At the PBEsol level, WNbCN [Pm] shows a formation enthalpy of -0.4 eV atom⁻¹.